First-principles data

Formula & System & Functional & Remark & Result \\
\hline
O vacancy with added 2 H near the interface of SiO2 on Si(001) (model 3) & depth in a-SiO2 = 5.6 Å, relative to interface 1 & DFT (r2SCAN) & one site in one model; this method missed its lab check & Si-H bond length (charge state 0) 1.463 Å; harmonic Si-H stretch wavenumber (charge state 0) 2327 cm-1; anharmonic Si-H stretch wavenumber (charge state 0) 2264 cm-1; harmonic Si-D stretch wavenumber (charge state 0) 1674 cm-1; anharmonic Si-D stretch wavenumber (charge state 0) 1642 cm-1 \\
P on Si's site with added H near the interface of HfO2/SiO2 on Si(001) & in the silicon, 7.2 Å away from interface 1 with SiO2, top (001) face & DFT (r2SCAN) & one site in one model; the passivant doesn't stay bonded at the defect; this method missed its lab check & Si-H bond length (charge state 0) 1.613 Å; harmonic Si-H stretch wavenumber (charge state 0) 1377 cm-1; harmonic Si-D stretch wavenumber (charge state 0) 991 cm-1; anharmonic Si-D stretch wavenumber (charge state 0) 917 cm-1 \\